DFT results

cubic C (space group Fd3̄m), Ce on a lattice site (Ce_C), charge +2 by PBEsol (remark: from a small supercell, whose images affect the defect strongly) -> minimum principal value of the onsite force-constant tensor Φii of the cerium atom 30.2 eV/Å², Ce self-force constant in the principal direction of intermediate stiffness 30.2 eV/Å², maximum principal value of the onsite force-constant tensor Φii of the cerium atom 72.9 eV/Å²